Calculated properties

1. BaH<sub>2</sub>CdO<sub>2</sub>Cl<sub>2</sub> (space group P3m1, #156): HSE06 average volume per atom 18.2 Å³ per atom
2. CdTlPSe (space group R3m), on the lattice of CdInPSe: B3PW91 calculated minimum direct band gap 0.710 eV
3. Ge2BiGaTe5 (space group Cm), on the lattice of Ge2BiSbTe5: r²SCAN frequency of the lowest Γ-point optical mode (negative values denote imaginary frequencies) -116.7 1/cm
4. Y<sub>6</sub>Si<sub>3</sub>Te<sub>2</sub>S (space group C2/m, #12): HSE06 calculated bandgap 0.00 eV